DFT results

monoclinic HfO2 (space group P21/c), Pd on Hf's site, charge -1, spin 1/2, about C1 symmetry | DD-PBE0 on HSE06 geometries | total spin population on the Hf atoms: 0.02 electrons | total spin population on the O atoms: 0.32 electrons | total spin population on the Pd atoms: 0.66 electrons